[GGA-PBEsol] TaW2Al (Immm): mean atomic volume = 15.8 Å3/atom